Simulation summary

Compound & Space group & Method & Remark & ΔH$_{mix}$ relative to CuAlSe$_{2}$ (I$\bar{4}$2d) and CuGaSe$_{2}$ (I$\bar{4}$2d) [meV per atom] \\
\hline
Cu$_{2}$AlGaSe$_{4}$ & I$\bar{4}$ & PBE0+D3(BJ) & doubtful: it includes the strain energy of another functional's geometry & 0.925 \\